Formula, Space group, System, Theory, Remark, Result
zinc blende Si0.5Ge0.5, -, "substitutional Nb impurity at the Si site (Nb(Si)), an ordered alloy, charge 0, spin 1/2, about D2d symmetry, nucleus: Nb with 4 Ge at 2.54 Å, part of the defect and with the most spin", HSE, not checked against measurements, ⁹³Nb quadrupolar coupling constant (C_Q) -49.8 MHz; EFG asymmetry (V_xx − V_yy)/V_zz 0.00
monoclinic HfO2, P21/c, "Nb-Zr pair (Nb(Hf)–Zr(Hf)), charge 0, spin 1/2, about C1 symmetry, nucleus: Nb with 7 O at 2.00 to 2.26 Å, part of the defect and with the most spin", PBEsol on HSE06 geometries, not checked against measurements, ⁹³Nb quadrupolar coupling constant (C_Q) 104 MHz
monoclinic ZrO2, -, "Nb-F pair (Nb(Zr)–F(i)), charge +1, spin 1/2, about C1 symmetry, nucleus: Nb with 7 O at 1.91 to 2.33 Å, part of the defect, 3.91 Å from the atom with the most spin", PBEsol on HSE06 geometries, "not checked against measurements; a lower, rearranged state exists", ⁹³Nb quadrupolar coupling constant (C_Q) -78.0 MHz